Computed values

* TaWS4 (P-6m2), neutral S vacancy (next to 3 W), 24-atom cell: GGA-PBE density of states within about 0.4 eV of the Fermi level 0.384 states/eV per atom
* V2CP MAX phase (P63/mmc), chromium incorporated on the vanadium sublattice (Cr(V)), Cr doping level: 25%: GGA-PBEsol density of states within about 0.4 eV of the Fermi level 0.654 states/eV per atom
* HfTi3S8 (P-3m1): rev-vdW-DF2 density of states within about 0.4 eV of the Fermi level 0.168 states/eV per atom, energy of mixing from HfS2 and TiS2 in the P-3m1 structure 10.42 meV/atom
* Cu3PAs (Pmm2): r²SCAN+rVV10 density of states within about 0.4 eV of the Fermi level 0.473 states/eV per atom
* iron(III) oxide (R-3c), nickel incorporated on the iron sublattice (Ni(Fe)), Ni doping level: 12.5%: DFT-LDA (remark: doubtful) density of states within about 0.4 eV of the Fermi level 0.794 states/eV per atom, spin polarisation near the Fermi level -62.55 %, net spin moment of the cell 6 μB, largest spin moment on one atom 0.956 μB
* Ti2CN (R-3m), neutral C vacancy, 32-atom cell: r²SCAN density of states within about 0.4 eV of the Fermi level 0.310 states/eV per atom
* SrCu2O3 (Pmmn), La substituting for Sr, 1 in 8: GGA-PBE density of states within about 0.4 eV of the Fermi level 0.321 states/eV per atom
* Pb2Ge2Se2STe3 (Cm): DFT-LDA density of states within about 0.4 eV of the Fermi level 0.495 states/eV per atom
* CuPt-ordered GaAs0.5Sb0.5 (R3m), silicon incorporated on the arsenic sublattice (Si(As)), site fraction 1/7: GGA-PBE density of states within about 0.4 eV of the Fermi level 0.134 states/eV per atom
* WO2 (P21/c): revTPSS density of states within about 0.4 eV of the Fermi level 0.224 states/eV per atom
* Sn2Ag3Au3 (Amm2), neutral missing gold atom (V(Au)) (site 1 of 2), 32 atoms per supercell: GGA-PBE density of states within about 0.4 eV of the Fermi level 0.302 states/eV per atom
* ordered Ge0.5Si4.5C (Cm): optB88-vdW density of states within about 0.4 eV of the Fermi level 0.104 states/eV per atom
* R8 germanium, substitutional silicon (Si(Ge)) (site 1 of 2), site fraction 1/32: rSCAN density of states within about 0.4 eV of the Fermi level 0.099 states/eV per atom
* Nb4C3N (P-6m2), W substituting for Nb (next to 6 C), 8.33% W: r²SCAN density of states within about 0.4 eV of the Fermi level 0.575 states/eV per atom
* ordered Sn0.2Ge0.1Si0.7 (Cm), neutral missing silicon atom (V(Si)) (site 1 of 7), 30 atoms per supercell: r²SCAN (remark: doubtful: a label or description may not fit the structure that was computed) density of states within about 0.4 eV of the Fermi level 0.181 states/eV per atom
* pyrite-type silicon diphosphide: vdW-DF-cx density of states within about 0.4 eV of the Fermi level 0.130 states/eV per atom
* PdTiSi2 (Pmn21), neutral titanium on the silicon site (Ti(Si)) (next to 4 Pd, 4 Si and 3 Ti), 32 atoms per supercell: r²SCAN density of states within about 0.4 eV of the Fermi level 0.445 states/eV per atom
* Zn3Li (P63/mmc), silver incorporated on the zinc sublattice (Ag(Zn)), Ag doping level: 8.33%: GGA-PBEsol (remark: doubtful: the k-mesh, or the interpolation on it, may be too coarse) density of states within about 0.4 eV of the Fermi level 0.265 states/eV per atom
* diiron arsenide (P4/nmm), manganese incorporated on the iron sublattice (Mn(Fe)) (12-fold site), site fraction 1/16: GGA-PBEsol density of states within about 0.4 eV of the Fermi level 1.011 states/eV per atom, spin polarisation near the Fermi level -53.11 %, net spin moment of the cell 26.02 μB, largest spin moment on one atom 2.142 μB
* Ni5Pt3Si8 (Pm): GGA-PBE density of states within about 0.4 eV of the Fermi level 0.308 states/eV per atom
* Ti2SiGe3 (P2/c): GGA-PBE density of states within about 0.4 eV of the Fermi level 0.367 states/eV per atom
* Ti2CuAl (P4/mmm), neutral Ti-on-Al antisite, 32-atom cell: GGA-PBEsol density of states within about 0.4 eV of the Fermi level 1.116 states/eV per atom, net spin moment of the cell 0.004 μB, largest spin moment on one atom 0.001 μB
* Ga5CoY (P4/mmm), neutral hydrogen at an interstitial site (H(i)), 28 atoms per supercell: revTPSS density of states within about 0.4 eV of the Fermi level 0.344 states/eV per atom
* WTaSi4 (Cmmm), titanium incorporated on the tantalum sublattice (Ti(Ta)), site fraction 1/6: GGA-PBEsol density of states within about 0.4 eV of the Fermi level 0.258 states/eV per atom
* WMoTa2Ti4Si8 (Amm2): r²SCAN density of states within about 0.4 eV of the Fermi level 0.430 states/eV per atom, energy of mixing from Ti2TaMoSi4 and Ti2TaWSi4 in the Pmm2 structure -0.314 meV/atom
* TiGeSi (Imm2), aluminum incorporated on the germanium sublattice (Al(Ge)), Al doping level: 11.1%: r²SCAN density of states within about 0.4 eV of the Fermi level 0.487 states/eV per atom
* Al2RuCo (Fm-3m): MS2 (remark: doubtful) density of states within about 0.4 eV of the Fermi level 0.330 states/eV per atom
* VZrHfSe6, sheet: MS2 density of states within about 0.4 eV of the Fermi level 0.280 states/eV per atom, spin polarisation near the Fermi level 64.51 %, largest spin moment on one atom 1.362 μB
* Ir2RhCo9 (P-62m): revPBE density of states within about 0.4 eV of the Fermi level 1.105 states/eV per atom, spin polarisation near the Fermi level -31.34 %, largest spin moment on one atom 1.817 μB
* WNbSe4 (P-6m2), antimony incorporated on the tungsten sublattice (Sb(W)), site fraction 1/4: PBE+D3(BJ) (remark: doubtful) density of states within about 0.4 eV of the Fermi level 0.536 states/eV per atom
* α-WB (I41/amd): r²SCAN+rVV10 density of states within about 0.4 eV of the Fermi level 0.294 states/eV per atom
* Pd2PtNi3Ge2Si (Pm): r²SCAN density of states within about 0.4 eV of the Fermi level 0.255 states/eV per atom